DFT results

HSE06 + SOC predicts that positive charge carriers (holes) in beta-AgGaO2 (remark: The holes are so heavy that they may hop rather than move in bands, which the calculation assumes) has a Seebeck coefficient at 900 K (doping 1e+18 per cm³) of 879 μV/K, a Seebeck coefficient at 900 K (doping 1e+19 per cm³) of 682 μV/K, a Seebeck coefficient at 900 K (doping 1e+20 per cm³) of 484 μV/K and a Seebeck coefficient at 900 K (doping 1e+21 per cm³) of 286 μV/K.
r2SCAN + SOC predicts that cubic CsK2Sb has a undoped Seebeck coefficient with scattering by density of states (900 K) of -893 μV/K.